Formula & Symmetry & System & Theory & Remark & Result & experiment \\
\hline
LaInGeS4 & P2_1 & Ge-site vacancy (VGe) & HSE06 & - & (4+/2+) transition level above the valence band 0.26 eV; (4+/2+) transition level below the conduction band 1.91 eV; (1−/2−) double acceptor level above the valence band 0.50 eV & - \\
Tl3BSe3 & P21/m & Se on B's site & HSE06 & - & (1+/1−) transition level above the valence band 0.49 eV; (1+/1−) transition level below the conduction band 0.74 eV & - \\
Na2PdO2 & Immm & vanadium on the Pd site & r²SCAN with HSE06 band edges & - & (0/1−) acceptor level above the valence band 2.55 eV; (0/1−) acceptor level below the conduction band 0.56 eV & - \\
4H-SiC & P63mc & As on Si's site, site 2a at 0 0 0 & r²SCAN with HSE06 band edges & further charges may be stable & (1+/0) donor level above the valence band 3.09 eV & SiC (4H, P63mc): defect level below the conduction band 127 meV, or 0.127 eV (for As, donor, cubic site) \\
Ca2ZrTiSi2O10 & P-1 & Si-site vacancy (VSi) & HSE06 & further charges may be stable & (0/2−) transition level above the valence band 2.25 eV; (0/2−) transition level below the conduction band 2.76 eV & - \\
MgSn2O3 & Pnma & Sb on the Sn site (SbSn), site 4c at 0.36 0.25 0.83 & DD-RSH-CAM & further charges may be stable & (1+/1−) transition level above the valence band 1.56 eV; (1+/1−) transition level below the conduction band 0.33 eV; (1−/3−) transition level above the valence band 1.67 eV; (1−/3−) transition level below the conduction band 0.21 eV & - \\
ZnRh2Se4 & Fd-3m & H interstitial (H(i)) & DD-RSH-CAM & - & (1+/0) donor level above the valence band 0.89 eV; (1+/0) donor level below the conduction band 0.46 eV; (0/1−) acceptor level above the valence band 1.06 eV; (0/1−) acceptor level below the conduction band 0.29 eV & - \\
GeSi2O6 & C2/c & Sb on the Ge site (SbGe) & r²SCAN with HSE06 band edges & - & (1+/0) donor level above the valence band 3.43 eV; (1+/0) donor level below the conduction band 3.20 eV; (0/1−) acceptor level above the valence band 4.15 eV; (0/1−) acceptor level below the conduction band 2.48 eV & - \\